DFT results

DFT-PBEsol gives a lone manganese adatom on otherwise adsorbate-free β-Si3N4(0001) (remark: the same calculation in r2SCAN+rVV10 missed its lab check on barriers; the surface is metastable, as it has a lower form) a hopping diffusion barrier in the easiest direction of 1.625 eV. B2GP-PLYP-D3(BJ)//ωB97X-D3(BJ) predicts that the gas-phase dissociation ZnEt2(NH3) → ZnEt2 + NH3 (remark: not checked against measurements) has a bond dissociation energy at 0 K of 0.30 eV. r2SCAN+rVV10 gives the reaction O-HfCl3* + NH3 → O-HfCl2(NH2)* + HCl (co-reactant's ligand exchange; following O-H* + HfCl4 → O-HfCl3* + HCl; the grafted Hf is bonded to one O and one OH of the surface) on α-cristobalite SiO2(101) with 4.9 Q3 silanols (single Si-OH) per nm² (1.63 nm² surface cell) (remark: not checked against measurements) an adsorption energy before reaction (negative if bound) of -1.25 eV, a reaction energy (from the separated reactants to the separated products) of 0.90 eV, a reaction energy (from the separated reactants to the separated products, at the best site found) of 0.82 eV, a reaction energy (from the separated reactants to the adsorbed products, before desorption) of 0.55 eV and a desorption energy of the gaseous product of 0.35 eV. DFT-HSE06 gives C on Al's site next to a vacancy of Al in alpha-Al2O3 (R-3c) (charge +2, spin 2, about C1 symmetry, nucleus: C with 3 O at 1.28 to 1.29 Å, part of the defect, 6.49 Å from the atom with the most spin) (remark: the ground state is unsure) a principal ¹³C hyperfine value (smallest in size) of -0.10 MHz, a principal ¹³C hyperfine value (middle in size) of -0.34 MHz, a principal ¹³C hyperfine value (largest in size) of 0.47 MHz and a core-polarization part of the isotropic ¹³C hyperfine coupling of 0.00 MHz. DFT-r2SCAN predicts that a Zn atom (bonded to 4 O; 2.54 Å from the defect) at interstitial H (charge +1; as a hydroxyl; nearest metals Zn at 2.2 Å, Zn at 2.4 Å, Zn at 2.5 Å, Ga at 2.7 Å and Zn at 2.9 Å) in amorphous GaZnO_x (Ga/Zn = 2/1) (remark: such values missed their lab check; a learned potential made the glass) has a quadrupole coupling C_Q of ⁶⁷Zn of 23.1 MHz and a field-gradient asymmetry η of 0.87. DFT-PBEsol gives the 90° (edge) 1/2⟨110⟩ dislocation in aluminum (No. 225) (dislocation with b = 1/2⟨110⟩ lying along ⟨112⟩ in the (111) slip plane, periodic dipole model, 25 Å between cores) (remark: not checked against measurements; the shear moduli aren't converged) a prelogarithmic elastic factor of 0.194 eV/Å. rev-vdW-DF2//r2SCAN+rVV10 gives TaCl5 adsorbed on a freestanding graphene sheet (molecularly adsorbed at 0.77 per nm²) (remark: not checked against measurements) an adsorption energy (negative if bound) of -0.45 eV. r2SCAN + Boltzmann transport gives tetragonal tin monophosphide (remark: this method missed its lab check) a phonon-limited resistivity at 295 K (along a) of 5.99 μΩ cm, a phonon-limited resistivity at 295 K (along c) of 47.1 μΩ cm and a phonon-limited resistivity at 295 K (averaged over directions) of 8.45 μΩ cm. r2SCAN+rVV10 predicts that HF adsorbed on a free monolayer of WSe2 (coverage 0.66 per nm², intact) has a deformation energy of the surface of 0.00 eV, a deformation energy of the adsorbate of 0.01 eV, an interaction energy of the deformed adsorbate and surface of -0.17 eV, a nonlocal dispersion term of the adsorption energy of -0.06 eV, a zero-point energy change on adsorption of 0.03 eV and a highest harmonic wavenumber of the adsorbate of 3866 cm-1. r2SCAN+rVV10//rev-vdW-DF2 predicts that CH3CHCH* dissociation to CH3CCH* + H* on the CoSi2(110) surface exposing both Co and Si (remark: not checked against measurements) has a reaction energy (each species adsorbed separately) of -0.06 eV. transition-state theory on r2SCAN+rVV10 gives the reaction HfCp(NMe2)3 → C11H22HfN3* + H* (by C-H scission; HfCp(NMe2)3 = (cyclopentadienyl)tris(dimethylamido)hafnium) at a full inhibitor layer of ethanethiol (bound by EtSH → C2H5S* + ½ H2; 6.3 per nm²), less one molecule per cell, on clean (0001) facet of Ru (1.57 nm² supercell, gas pressure 10 Pa) (remark: not checked against measurements; an unconfirmed saddle; assumes that the H is carried off; other bonds change too; the inhibitors move aside, over an unknown barrier; with estimated vibrations) a log10 of the net rate per site in s⁻¹, ignoring competing reactions (150 °C) of -20.4, a log10 of the net rate per site in s⁻¹, ignoring competing reactions (250 °C) of -17.9 and a log10 of the net rate per site in s⁻¹, ignoring competing reactions (350 °C) of -16.1. PBEsol ΔSCF on r2SCAN+rVV10 geometries gives an N atom (bonded to 2 C and Hf, and to Cu of the surface; one of 3 alike) of intact adsorbed HfCp(NMe2)3 on uncovered (111) face of copper (0.67 nm⁻² coverage) (remark: not checked against measurements) a core-level N 1s binding-energy shift (relative to N bonded to 2 C and Hf in gaseous HfCp(NMe2)3, after adding the adsorbate-free surface's work function) of 0.69 eV.